DFT results

compound & case & functional & remark & oxygen-17 quadrupolar coupling C_Q [MHz] \\
\hline
amorphous In-Ga-Zn oxide (In:Ga:Zn = 2:1:1) & O atom (bonded to 3 In; 3.59 Å from the defect) at an O vacancy (charge 0; the missing O was bonded to 3 In and 1 Zn; nearest metals Zn at 1.8 Å, In at 1.9 Å, In at 2.1 Å, In at 2.2 Å and In at 3.6 Å) & LAK on r2SCAN geometries & such values missed their lab check; a learned potential made the glass; includes a lasting rearrangement of the glass & 3.36 \\